DFT results

Q: What does SevenNet-l3i5 (machine-learned potential) give for AsO₇SbZn₂ in C2/m?
A: The lowest optical phonon at the zone centre (negative if imaginary) is 30.11 cm⁻¹.